Relaxed structures from a DFT study of C on As's site at the As core of the 90° Shockley partial in AlAs (F-43m)

They can include metastable forms and reference structures, such as a clean host or a free molecule. Learned potentials proposed many of the starting structures, and made any amorphous part.

The defect in the dipole's cell (Al288As287C, charge -1), relaxed in r2SCAN:
576
Lattice="19.6482 -19.728 0.0167 22.0094 19.728 -0.0284 0 0 16.0645" pbc="T T T"
Al 18.003 -12.738 0.008
As 10.991 -10.266 0.022
As 17.979 -10.272 0.006
Al 20.304 -9.45 0.005
As 20.345 -6.986 0.007
As 27.241 -7 0.001
Al 22.668 -6.16 0.004
Al 29.553 -6.208 0
Al 8.61 -6.123 0.017
As 8.516 -3.667 0.017
As 22.807 -3.696 0.002
Al 3.801 -2.863 0.008
Al 18.221 -2.865 0.002
As 18.589 -0.422 -0.005
Al 1.089 0.414 0.009
Al 7.929 0.406 0.037
As 35.468 2.799 -0.008
As 21.2 2.878 -0.003
Al 23.53 3.714 -0.005
Al 16.687 3.769 0
As 30.653 6.114 0.04
As 16.751 6.211 0.007
As 23.637 6.173 0.001
Al 19.049 7.009 0.001
Al 25.968 6.988 0.006
Al 32.991 6.97 0.003
As 12.155 9.436 -0.012
As 19.062 9.459 0.006
As 26 9.453 0.001
Al 14.435 10.289 0.001
Al 21.362 10.285 -0.002
Al 28.327 10.279 0.012
As 14.381 12.741 0.012
As 21.315 12.744 -0.009
As 28.298 12.745 -0.006
Al 16.687 13.497 0.003
Al 23.621 13.568 -0.012
As 3.429 -0.416 0.068
Al 30.639 3.628 0.098
Al 13.981 0.619 0.251
As 32.483 -0.719 0.673
Al 11.653 0.61 1.359
As 34.763 -0.641 1.739
As 12.262 -3.574 1.859
As 28.86 -0.483 1.936
Al 24.385 0.425 1.936
As 10.971 2.937 1.919
As 16.971 -16.848 2.006
Al 19.285 -16.018 2.013
As 19.173 -13.559 2.013
As 26.066 -13.525 1.99
Al 14.477 -12.767 2.016
Al 21.486 -12.737 2.012
As 14.477 -10.281 2.012
As 21.456 -10.276 2.01
As 28.338 -10.277 1.997
Al 30.653 -9.514 2.009
Al 9.83 -9.4 2.034
Al 16.815 -9.448 2.016
Al 23.766 -9.447 2.009
As 30.648 -7.086 2.008
As 16.861 -6.977 2.021
As 23.801 -6.989 2.008
As 9.843 -6.905 2.023
Al 19.2 -6.158 2.016
Al 26.115 -6.183 2.003
Al 12.194 -6.058 1.953
As 5.023 -3.67 2.025
As 19.342 -3.693 2.021
As 26.249 -3.722 1.986
Al 35.131 -3.08 2.003
Al 21.686 -2.86 2.007
Al 28.576 -2.947 1.979
Al 14.709 -2.812 1.987
As 22.032 -0.408 1.99
Al 17.551 0.415 2.034
Al 39.298 0.423 1.957
As 4.225 2.869 1.997
As 17.769 2.877 2.008
As 24.699 2.877 1.994
Al 34.197 3.565 2.004
Al 20.073 3.708 2.01
Al 27.067 3.675 2.001
Al 6.489 3.755 1.962
Al 13.236 3.804 1.969
As 27.144 6.147 2.01
As 34.151 6.07 1.997
As 13.294 6.24 2.003
As 20.178 6.167 2.01
Al 8.716 7.013 1.957
Al 15.595 7.019 2.006
Al 22.487 7.001 2.01
As 29.516 9.447 2.022
As 15.592 9.469 2.009
As 22.519 9.463 2.008
Al 17.896 10.261 2.012
Al 24.836 10.29 2.009
As 17.854 12.71 2.012
As 24.805 12.755 2
Al 20.139 13.551 1.997
Al 27.127 13.593 2.004
As 19.993 16.009 1.96
Al 22.288 16.845 1.971
As 21.972 19.302 1.978
Al 32.945 -6.297 2.109
As 32.859 -3.87 2.141
Al 7.351 -2.791 2.058
As 15.276 -0.417 2.065
Al 4.637 0.422 2.052
As 31.775 2.74 2.136
Al 29.49 6.959 2.051
As 7.019 -0.342 2.177
Al 31.117 0.343 2.418
As 11.796 -0.385 3.676
Al 11.202 -2.757 3.928
As 38.104 -0.428 3.913
Al 27.724 0.404 3.896
Al 35.721 0.402 3.867
Al 9.866 3.785 3.949
As 20.438 -16.854 4.02
Al 22.741 -16.026 4.025
As 15.677 -13.57 4.02
As 22.629 -13.569 4.02
Al 18.005 -12.741 4.02
Al 24.929 -12.743 4.014
As 10.994 -10.281 4.033
As 17.983 -10.277 4.019
As 24.887 -10.291 4.016
Al 20.307 -9.454 4.018
Al 27.192 -9.496 4.008
Al 13.318 -9.403 4.013
As 27.192 -7.057 4.015
As 20.353 -6.992 4.017
As 13.341 -6.911 3.993
Al 29.512 -6.348 4.018
Al 22.672 -6.161 4.014
Al 15.703 -6.12 4.027
Al 8.683 -6.007 4.034
As 29.504 -3.928 4.004
As 36.265 -3.78 4.045
As 15.812 -3.652 4.037
As 22.817 -3.701 4.007
As 8.71 -3.49 4.038
Al 3.775 -2.875 4.019
Al 25.145 -2.884 3.994
Al 18.199 -2.847 4.027
As 3.433 -0.422 4.013
As 25.419 -0.426 3.976
Al 1.111 0.418 3.992
Al 14.094 0.397 4.038
Al 20.931 0.423 4.031
As 28.22 2.832 4.03
As 35.447 2.849 4
As 14.325 2.871 3.964
As 21.214 2.878 4.015
As 7.564 3.013 3.996
Al 16.62 3.702 4.004
Al 23.544 3.709 4.007
Al 37.789 3.693 3.981
As 9.857 6.23 3.96
As 16.713 6.165 4.014
As 23.65 6.175 4.014
Al 12.154 7.02 4.008
Al 19.02 6.978 4.015
Al 25.981 6.999 4.016
Al 32.994 6.951 4.014
As 19.045 9.433 4.016
As 12.147 9.455 4.017
As 26.022 9.473 4.014
Al 14.459 10.218 4.045
Al 21.346 10.273 4.013
Al 28.354 10.318 4.023
As 21.304 12.733 4.005
As 28.358 12.807 4.008
Al 16.713 13.494 4.033
Al 23.61 13.559 4.003
As 23.475 16.017 3.984
Al 18.859 16.844 3.978
As 18.586 -0.403 4.083
Al 30.634 3.597 4.136
As 30.655 6.089 4.075
As 14.439 12.649 4.091
Al 31.725 -3.066 4.204
Al 8.042 0.612 4.271
As 31.213 -0.646 4.772
Al 10.365 0.604 5.382
As 28.906 -0.626 5.774
As 34.813 -0.489 5.921
Al 39.29 0.416 5.93
As 10.98 2.937 5.936
As 16.952 -16.855 6.021
Al 19.274 -16.028 6.027
As 19.165 -13.567 6.031
As 26.062 -13.526 6.037
Al 14.513 -12.726 6.029
Al 21.48 -12.745 6.03
As 14.494 -10.253 6.018
As 21.446 -10.284 6.029
As 28.339 -10.277 6.019
Al 23.755 -9.458 6.022
Al 30.65 -9.502 6.046
Al 9.831 -9.407 6.041
Al 16.83 -9.439 6.026
As 16.876 -6.975 6.021
As 23.784 -7.003 6.026
As 9.842 -6.912 6.037
Al 19.214 -6.157 6.025
Al 26.098 -6.216 6.027
Al 12.191 -6.06 6.021
As 26.181 -3.763 6.024
As 4.992 -3.7 6.023
As 19.362 -3.698 6.021
As 12.251 -3.571 6.022
Al 28.495 -3.046 6.008
Al 35.116 -2.958 6.04
Al 21.709 -2.866 6.023
Al 7.311 -2.809 6.028
As 22.055 -0.417 6.03
Al 24.376 0.433 6.008
As 4.214 2.874 6.023
As 17.742 2.88 6.021
As 24.688 2.884 6.021
Al 13.266 3.731 5.981
Al 20.061 3.699 6.017
Al 27.043 3.696 6.019
Al 34.274 3.684 6.048
Al 6.488 3.753 6.029
As 13.289 6.183 6.003
As 20.168 6.161 6.024
As 27.138 6.162 6.029
As 34.197 6.153 6.024
Al 8.717 7.006 5.98
Al 15.589 6.982 6.032
Al 22.481 6.992 6.019
As 22.511 9.455 6.021
As 29.514 9.453 6.034
Al 17.902 10.239 6.029
Al 24.83 10.278 6.02
As 17.87 12.687 6.03
As 24.792 12.741 6.012
Al 20.148 13.553 6.016
Al 27.113 13.572 6.009
As 20.021 16.015 5.995
Al 22.31 16.853 5.997
As 21.995 19.314 5.97
As 30.641 -7.066 6.056
Al 32.942 -6.294 6.115
Al 14.668 -2.789 6.063
As 6.743 -0.409 6.102
Al 4.467 0.411 6.061
Al 17.382 0.429 6.074
Al 29.484 6.968 6.063
As 15.601 9.427 6.056
As 32.895 -3.856 6.189
As 14.996 -0.342 6.186
As 31.944 2.815 6.171
Al 32.597 0.431 6.48
As 10.22 -0.403 7.683
Al 10.835 -2.783 7.935
Al 27.976 0.405 7.923
Al 35.958 0.389 7.887
As 20.429 -16.856 8.039
Al 22.729 -16.025 8.043
As 15.68 -13.56 8.041
As 22.632 -13.562 8.039
Al 18.007 -12.734 8.042
Al 24.923 -12.701 8.031
As 17.982 -10.269 8.039
As 24.9 -10.251 8.033
Al 27.213 -9.456 8.028
Al 13.327 -9.428 8.031
Al 20.307 -9.448 8.038
As 13.371 -6.953 8.008
As 20.351 -6.984 8.039
As 27.237 -7.002 8.038
Al 22.674 -6.159 8.038
Al 8.609 -6.124 8.048
Al 15.723 -6.145 8.031
As 36.262 -3.802 8.033
As 8.513 -3.668 8.048
As 15.86 -3.687 8.026
As 22.826 -3.694 8.04
Al 3.796 -2.865 8.044
Al 18.224 -2.864 8.031
Al 25.16 -2.87 8.041
As 18.59 -0.42 8.026
As 25.586 -0.421 7.959
As 38.261 -0.439 7.97
Al 1.088 0.413 8.044
Al 20.911 0.425 8.015
As 35.47 2.825 8.043
As 7.628 2.878 8.01
As 21.2 2.878 8.028
As 28.252 2.85 8.008
As 14.404 3.02 8.017
Al 23.53 3.713 8.026
Al 37.794 3.703 8.017
Al 9.884 3.768 7.951
Al 16.685 3.773 8.036
As 9.854 6.211 7.983
As 16.746 6.217 8.049
As 23.637 6.173 8.031
Al 12.16 6.988 8.013
Al 19.046 7.009 8.036
Al 25.968 6.986 8.037
Al 32.992 6.964 8.037
As 12.153 9.426 8.026
As 19.059 9.459 8.044
As 25.999 9.452 8.032
Al 21.359 10.287 8.032
Al 28.327 10.277 8.041
As 21.313 12.747 8.029
As 28.297 12.744 8.024
Al 16.712 13.479 8.033
Al 23.62 13.569 8.022
As 23.489 16.028 8.015
Al 18.865 16.822 8.015
As 10.992 -10.271 8.054
Al 29.551 -6.222 8.068
As 29.619 -3.755 8.062
As 3.427 -0.417 8.103
Al 7.926 0.403 8.069
Al 30.647 3.61 8.141
As 30.658 6.1 8.074
Al 14.452 10.232 8.069
As 14.419 12.675 8.119
Al 31.935 -3.041 8.307
Al 13.979 0.621 8.283
As 32.487 -0.627 8.775
Al 11.652 0.61 9.392
As 34.785 -0.643 9.775
As 12.262 -3.574 9.889
As 16.972 -16.847 10.045
Al 19.286 -16.017 10.049
As 19.174 -13.558 10.047
As 26.067 -13.524 10.023
Al 21.487 -12.736 10.046
As 14.477 -10.281 10.045
As 21.457 -10.275 10.044
As 28.342 -10.273 10.032
Al 30.656 -9.509 10.047
Al 16.815 -9.447 10.049
Al 23.767 -9.446 10.046
As 23.802 -6.988 10.044
Al 19.201 -6.157 10.046
Al 26.117 -6.182 10.047
Al 12.194 -6.058 9.984
As 19.343 -3.693 10.05
Al 21.687 -2.859 10.036
Al 14.709 -2.812 10.017
As 28.88 -0.484 9.99
As 22.036 -0.408 10.02
Al 24.391 0.426 9.97
Al 39.303 0.424 10.004
As 4.226 2.87 10.03
As 10.971 2.937 9.954
As 17.769 2.877 10.04
As 24.7 2.878 10.025
Al 20.073 3.709 10.041
Al 27.068 3.675 10.037
Al 6.49 3.757 9.994
Al 13.236 3.804 10.005
As 27.145 6.147 10.041
As 34.15 6.071 10.037
As 13.295 6.24 10.042
As 20.178 6.168 10.043
Al 8.717 7.016 9.99
Al 22.487 7.001 10.041
As 22.519 9.463 10.04
Al 24.836 10.29 10.039
As 24.805 12.755 10.033
Al 20.139 13.552 10.04
Al 27.127 13.593 10.036
As 19.993 16.009 10.045
Al 22.289 16.845 10.025
As 21.975 19.303 10.017
Al 14.478 -12.766 10.052
Al 9.83 -9.399 10.065
As 30.653 -7.079 10.064
As 16.861 -6.976 10.052
As 9.843 -6.905 10.053
As 5.023 -3.67 10.057
As 26.254 -3.721 10.055
Al 35.13 -3.087 10.075
Al 28.583 -2.948 10.101
Al 7.351 -2.791 10.091
As 15.276 -0.417 10.096
Al 4.637 0.423 10.085
Al 17.551 0.415 10.065
Al 34.193 3.567 10.062
Al 15.595 7.02 10.06
Al 29.49 6.96 10.079
As 29.516 9.448 10.051
As 15.592 9.469 10.092
Al 17.896 10.263 10.054
As 17.853 12.712 10.058
Al 32.948 -6.28 10.186
As 7.018 -0.342 10.211
As 31.77 2.742 10.2
As 32.865 -3.852 10.393
Al 31.119 0.343 10.561
As 11.797 -0.385 11.708
As 38.09 -0.429 11.95
Al 27.729 0.402 11.944
Al 35.699 0.373 11.935
Al 24.933 -12.739 12.048
Al 27.2 -9.487 12.046
Al 13.319 -9.4 12.045
As 20.349 -6.993 12.049
As 13.341 -6.909 12.025
Al 22.668 -6.162 12.048
As 22.802 -3.702 12.042
Al 25.125 -2.881 12.039
Al 11.204 -2.757 11.96
As 3.436 -0.42 12.049
As 25.419 -0.423 12.012
Al 1.114 0.419 12.029
As 35.447 2.831 12.048
As 14.326 2.87 11.997
As 21.214 2.877 12.045
As 7.567 3.017 12.028
Al 16.622 3.698 12.04
Al 23.543 3.711 12.037
Al 37.784 3.687 12.019
Al 9.868 3.793 11.983
As 9.862 6.239 11.994
As 23.651 6.176 12.044
Al 12.158 7.034 12.044
Al 25.981 7 12.046
Al 32.993 6.959 12.049
As 26.023 9.474 12.044
Al 21.349 10.271 12.048
As 21.306 12.73 12.043
As 28.359 12.808 12.039
Al 23.611 13.558 12.038
As 23.484 16.016 12.026
As 20.442 -16.852 12.054
Al 22.744 -16.023 12.058
As 15.675 -13.574 12.054
As 22.633 -13.566 12.054
Al 18.003 -12.744 12.053
As 10.993 -10.275 12.066
As 17.981 -10.279 12.052
As 24.894 -10.287 12.05
Al 20.305 -9.455 12.051
As 27.199 -7.05 12.053
Al 29.516 -6.325 12.084
Al 15.702 -6.12 12.058
Al 8.684 -6.006 12.065
As 29.615 -3.915 12.089
As 15.81 -3.652 12.068
As 8.712 -3.489 12.069
Al 3.781 -2.873 12.056
Al 18.196 -2.848 12.055
As 18.586 -0.405 12.112
Al 14.095 0.397 12.07
Al 20.929 0.423 12.059
As 28.218 2.834 12.068
As 30.65 6.108 12.11
As 16.718 6.159 12.056
Al 19.023 6.979 12.05
As 19.049 9.434 12.054
As 12.152 9.469 12.054
Al 14.445 10.286 12.112
Al 28.354 10.32 12.052
Al 16.686 13.515 12.066
Al 18.801 16.839 12.05
As 36.192 -3.766 12.155
Al 30.625 3.623 12.179
As 14.4 12.727 12.205
Al 8.044 0.616 12.303
Al 31.888 -3.207 12.659
As 31.225 -0.715 12.899
Al 10.367 0.607 13.414
As 28.891 -0.648 13.821
As 34.742 -0.573 13.943
Al 28.485 -3.075 14.04
Al 24.367 0.437 14.038
Al 39.283 0.411 13.962
As 10.981 2.94 13.968
Al 13.268 3.734 14.013
Al 20.063 3.697 14.049
As 13.29 6.186 14.035
Al 8.731 7.034 14.013
As 24.796 12.739 14.044
Al 20.137 13.549 14.048
Al 27.116 13.572 14.041
As 20.017 16.011 14.028
Al 22.304 16.854 14.03
As 21.991 19.314 14.002
As 16.957 -16.858 14.053
Al 19.276 -16.029 14.06
As 19.165 -13.567 14.063
As 26.076 -13.511 14.069
Al 14.513 -12.724 14.062
Al 21.479 -12.745 14.062
As 14.494 -10.252 14.05
As 21.445 -10.285 14.061
As 28.372 -10.243 14.051
Al 23.754 -9.46 14.054
Al 9.831 -9.402 14.073
Al 16.829 -9.438 14.058
Al 30.685 -9.432 14.078
As 16.873 -6.975 14.053
As 23.777 -7.006 14.058
As 30.727 -6.989 14.087
As 9.842 -6.909 14.07
Al 19.21 -6.158 14.057
Al 26.09 -6.219 14.059
Al 12.192 -6.059 14.054
As 26.167 -3.769 14.055
As 5.001 -3.7 14.055
As 19.351 -3.699 14.053
As 12.252 -3.57 14.055
Al 34.735 -3.119 14.09
Al 21.693 -2.865 14.054
Al 7.316 -2.807 14.061
Al 14.669 -2.79 14.095
As 6.746 -0.407 14.134
As 22.047 -0.417 14.06
Al 4.472 0.416 14.094
Al 17.384 0.424 14.105
As 4.222 2.881 14.056
As 17.745 2.873 14.053
As 24.684 2.888 14.053
Al 27.038 3.701 14.053
Al 34.272 3.693 14.079
Al 6.496 3.765 14.062
As 20.172 6.159 14.056
As 27.135 6.167 14.061
As 34.198 6.161 14.056
Al 15.588 6.992 14.064
Al 22.485 6.991 14.051
Al 29.478 6.981 14.097
As 15.601 9.438 14.087
As 22.516 9.453 14.054
As 29.512 9.463 14.067
Al 17.9 10.253 14.062
Al 24.833 10.277 14.052
As 17.857 12.698 14.063
Al 32.938 -5.855 14.163
C 32.911 -3.855 14.222
As 14.998 -0.344 14.218
As 31.939 2.846 14.2
Al 32.589 0.471 14.529
As 10.221 -0.402 15.714
Al 32.109 -3.203 15.927
Al 35.919 0.343 15.884
Al 27.957 0.403 15.937
As 13.37 -6.952 16.041
As 36.191 -3.793 16.001
As 29.698 -3.749 16.045
Al 10.837 -2.782 15.968
As 25.568 -0.419 15.988
As 38.239 -0.44 15.994
Al 20.909 0.425 16.048
As 7.63 2.882 16.042
As 28.248 2.851 16.037
As 14.405 3.019 16.048
Al 37.787 3.692 16.042
Al 9.885 3.774 15.982
As 9.857 6.218 16.014
Al 12.162 6.998 16.041
As 23.498 16.027 16.038
Al 18.807 16.821 16.008
As 20.432 -16.855 16.07
Al 22.732 -16.024 16.074
As 15.676 -13.567 16.072
As 22.634 -13.561 16.07
Al 24.926 -12.698 16.062
As 24.905 -10.249 16.063
Al 27.218 -9.451 16.055
Al 13.327 -9.427 16.063
Al 15.722 -6.145 16.064
As 15.858 -3.688 16.06
Al 25.136 -2.868 16.057
